First-principles data

Compound  Space group  System  Method  Result
orthorhombic CaFe₂O₄ (calcium ferrite)  No. 63  (130) surface plane  r²SCAN+U+rVV10  specific surface energy 1.11 J/m2
tetragonal Zr₂₀Hf₅C₂₅O  No. 79  no spin  r²SCAN  calculated density 7.65 g/cm^3; crystal binding energy relative to isolated atoms 7.66 eV/atom; total DOS at the Fermi energy 0.158 per eV per atom
rhombohedral InSc₃S₆  No. 146  -  r²SCAN  E_b (hydrogenic donor) 45.9 meV; orbit radius of a donor electron in the hydrogenic model 7.2 Å; ε_static (point-charge screening) 20.7
monoclinic ZrCu₂Li₂Se₄  No. 12  -  r²SCAN+rVV10  elongation of the Wulff shape 1.26; equilibrium crystal shape (ECS) flatness 1.96; percentage area of the main crystallographic form in the equilibrium habit 40 %; weighted surface energy of the Wulff shape 0.40 J/m2; ΔE_f (5 nm particle) -0.980 eV/atom; sphericity of the Wulff shape 0.807